Formula	Case	Method	Remark	Result
reaction of H3O⁺(aq) with the SiO2 model cluster Si(OH)3-OSi(OH)3 that hydrolyzes the Si–O bond	with 2 extra explicit water molecules and 1 M etchant, via an associative route	ωB97M-V/C-PCM//B3LYP-D4	this method missed its lab check; probably too high, as the hydronium must stay beside the bond	relative Gibbs energy of the pre-reactive complex (25 °C, separated reactants as zero) 11.9 kJ mol⁻¹; G_rel of the intermediate (adduct, 25 °C, separated reactants as reference) 71.9 kJ mol⁻¹; free energy of the second transition state (Si–O bond breaking and hydrogen transfer) with respect to the isolated reactants at 25 °C 73.7 kJ mol⁻¹; ΔG of the product complex vs. separated reactants (25 °C) 40.1 kJ mol⁻¹
aqueous etch step in which acid hydrolysis with H3O⁺ breaks the Si-N bond of Si(NH2)2-NH in silicon nitride modeled as the ring cluster Si(NH2)2NH(SiH2NH)	with 3 extra explicit water molecules and 1 M etchant, via an associative route	PBE0-D3(BJ)/SMD//B3LYP-D4	this method missed its lab check	relative Gibbs energy of the pre-reactive complex (25 °C, separated reactants as zero) -17.5 kJ mol⁻¹; Gibbs energy of activation Δ‡G for TS1 measured from the isolated reactants (formation of the Si-O bond, 25 °C) 1.3 kJ mol⁻¹; free energy of intermediate 1 (adduct) at 25 °C with respect to the separated reactants -16.5 kJ mol⁻¹; free energy of intermediate 2 (an adduct) with respect to the isolated reactants at 25 °C -16.7 kJ mol⁻¹; relative free energy ΔG of the adduct INT3 at 25 °C with the separated reactants as reference -66.8 kJ mol⁻¹; relative Gibbs energy of TS4 (2 H transfers, 25 °C, separated reactants taken as zero) -53.8 kJ mol⁻¹
the aqueous cleavage of the In-N bond of In(OH)F(H2O)-NHIn(OH)2(H2O) (a cluster model of InN) by HCl	3 further explicit waters, etchant at 1 mol/L, its parts already together, a path on which the metal first binds the new group	ωB97M-V/SMD//B3LYP-D4	this method missed its lab check; includes the metal's uptake of water; the metal may hold too few waters; forms with a further bridge, which can be much lower, were left out	relative Gibbs energy of the pre-reactive complex (25 °C, separated reactants as zero) -82.8 kJ mol⁻¹; Gibbs energy of activation Δ‡G for TS1 measured from the isolated reactants (formation of the In-Cl bond, 25 °C) -49.8 kJ mol⁻¹; G_rel of the intermediate after coordination of a new non-water ligand to the metal and before bond cleavage (25 °C, reference: separated reactants) -98.5 kJ mol⁻¹; G_rel(TS2) at 25 °C (In–N bond rupture, isolated reactants = 0) -29.4 kJ mol⁻¹; ΔG of the product complex vs. separated reactants (25 °C) -86.6 kJ mol⁻¹
aqueous oxidation of the Si-Si bond of SiH(OH)-SiH2 in the ring SiH(OH)(SiH2)4 (a cluster model of amorphous silicon) by H2O2	3 more waters included explicitly, 1 mol dm⁻³ etchant, oxidation proceeds stepwise	ωB97M-V/SMD//B3LYP-D4	this method missed its lab check	relative Gibbs energy of the pre-reactive complex (25 °C, separated reactants as zero) 23.1 kJ mol⁻¹; free energy of TS1 with respect to the isolated reactants at 25 °C (Si–O formation with 3 H transfers) 74.9 kJ mol⁻¹; G_rel of the intermediate (adduct, 25 °C, separated reactants as reference) 67.9 kJ mol⁻¹; TS2 free energy relative to the sum of the isolated reactants (Si-O forms as Si-Si and O-O break with H transfer, T = 25 °C) 87.1 kJ mol⁻¹; ΔG of the product complex vs. separated reactants (25 °C) -510.4 kJ mol⁻¹